compound; space group; observed; theory; result
monoclinic cobalt vanadium oxide Co2V2O7; C2/m, no. 12; -; r2SCAN+U; "maximum on-site magnetic moment 2.59 Bohr magnetons; volume magnetization μ_0M 0.00 T; FM stabilisation energy against the most favourable competing order -2 meV per magnetic atom"
EuNi2As2; P4/nmm; -; GGA-PBE; calculated band gap 0.0 eV
monoclinic Cl2ISi; C2/m, no. 12; -; r2SCAN+D4; volume per atom 36 Å^3/atom
tetragonal lanthanum platinum tin silicide LaPt2SnSi; P4/nmm, no. 129; -; r²SCAN; "mass density 11.05 g/cm³; atomization energy per atom 5.74 eV atom⁻¹; D(E_F) 0.538 per eV per atom"
tetragonal barium manganese rhodium phosphide BaMnRhP2; P4/nmm, no. 129; -; r²SCAN; "maximum on-site magnetic moment 3.66 Bohr magnetons; volume magnetization μ_0M 0.00 T; abs(P(E_F)) 0.0 %; FM stabilisation energy against the most favourable competing order -487 meV per magnetic atom"
BaCu2S2; I4/mmm; BaCu2S2 (α, Pnma): band gap = 2.3 eV; GGA-PBE; calculated E_g^dir 0.59 eV
cubic scandium ruthenium silicide ScRu2Si; Fm-3m, no. 225; -; r²SCAN; "mass density 8.13 g/cm³; atomization energy per atom 6.03 eV atom⁻¹; D(E_F) 0.85 per eV per atom"
trigonal H2O6P2Zr; P-3m1, no. 164; -; r2SCAN+D4; work function difference ΔΦ between the two faces of a free-standing layer 0.00 eV
tetragonal O4Se3Ti2Y2; I4/mmm, no. 139; -; HSE; volume per atom 17 Å^3/atom
β-CrHgO4; -; CrHgO4 (monoclinic): density = 6.06 g/cm³ (298 K); r2SCAN+U; mass density 5.84 g/cm³
triclinic F8H2MgSi; P-1, no. 2; -; r2SCAN+rVV10; heat of formation -3.0 eV atom⁻¹
Eu(OH)2Br; P21/m; -; r2SCAN+rVV10; volume per atom 13 Å^3/atom